Compound; Symmetry; System; Functional; Remark; Result
the reaction NH2* → NH* + H* on Mo(110) precovered with 12.5 NH per nm²; -; 1.12 nm² cell; harmonic transition-state theory on r2SCAN+rVV10//rev-vdW-DF2; "the same calculation in rev-vdW-DF2 missed its lab check on clean surfaces' barriers; the layer rearranges into a higher form than its reference, and a lower one may exist; the barrier may be too high, as the path starts above the reactants' lowest state"; log10 of the site-normalized backward rate constant in s⁻¹ at unit coverages, 300 °C 0.8
TiO2:Ga,Cl (rutile, 1 Ga_Ti + 1 Cl_O in 8 f.u.); -; most stable configuration found, cell and ions fully relaxed, Cm symmetry, ideal rutile axes (a ≤ b); r2SCAN+rVV10; "not checked against measurements; undoped rutile TiO2 comes out much too soft; includes local shifts around the defects"; "mean polar off-centring of titanium along the a axis 0.084 Å; b component of the average Ti polar displacement 0.084 Å; mean Ti polar displacement along the c axis 0.057 Å"
gas-phase dissociative electron attachment e⁻ + InH2(tBu) → InH(tBu) + H⁻; -; -; ωB97M-V//ωB97X-D3(BJ); not checked against measurements; thermodynamic threshold energy at 0 K 2.22 eV
amorphous In-Ga oxide (In:Ga = 1:5); -; "O atom (bonded to 2 In and 2 Ga; 2.83 Å from the defect) at an O vacancy (charge 0; the missing O was bonded to 1 In and 2 Ga; nearest metals In at 1.5 Å, Ga at 1.8 Å, Ga at 2.5 Å, Ga at 3.4 Å and Ga at 3.7 Å)"; DFT (r2SCAN); "such values missed their lab check; a learned potential made the glass"; "C_Q(¹⁷O) -2.78 MHz; η (EFG) 0.07"
quartz (silica); P3_221, no. 154; interstitial Cr diffusion, path: the lowest for long-range travel along one line, charge +2; hybrid DFT (HSE06); "the supercell may bias an open shell's anisotropy; not checked against measurements"; "lowest principal component of the activation elastic dipole tensor, transition state minus the orientation average of the ground state (positive if the crystal expands) -0.6 eV; middle eigenvalue of ΔP = P_saddle − ⟨P_ground state⟩, with ⟨ ⟩ the average over orientations (positive for lattice expansion) 0.7 eV; ΔP_max, largest principal elastic dipole of the transition state after subtracting the orientation-averaged ground-state dipole (positive for dilatation of the crystal) 2.9 eV"
dissociative electron attachment to gas-phase SiF3(O2CH) forming O2CH⁻ and SiF3; -; -; PBE0-D3(BJ)//ωB97X-D3(BJ); not checked against measurements; thermodynamic threshold energy at 0 K 1.79 eV
wurtzite ZnO alloyed with Mg at 16.7% of the cation sites; -; (0001) epitaxial film, 0% biaxial strain, alloy modeled by one Zn40Mg8O48 SQS, polarization reversal of 48 formula units along the lowest path found without constraints; r2SCAN+rVV10; not checked against measurements; polarization reversal barrier 64.1 meV per formula unit
bare TiN(100) surface; -; "bis(cyclopentadienyl)ruthenium adsorbed on a full inhibitor layer of ethanol (bound by EtOH → C2H5O* + ½ H2; 6.7 per nm²), 1.78 nm² supercell, gas pressure 10 Pa"; transition-state theory on r2SCAN+rVV10; "not checked against measurements; with estimated vibrations"; common logarithm of the fraction of sites occupied by the intact molecule at equilibrium at 250 °C, disregarding reactions -8.4